At the hybrid DFT (HSE06) level, Si on C's site near the interface of nitrided SiO2 on the polar faces of 4H-SiC (0.4 Å into the 4H-SiC from interface 2, the C face, (000-1), of 4H-SiC against nitrided SiO2, at a site bonded to 1 O + 3 Si) (remark: one site in one model; a charge may be bound only by the small cell; this method missed its lab check) shows a U_eff = E(q+1) + E(q−1) − 2E(q) at q = 0 of 3.52 eV and a U_eff = E(q+1) + E(q−1) − 2E(q) at q = -1 of 0.33 eV.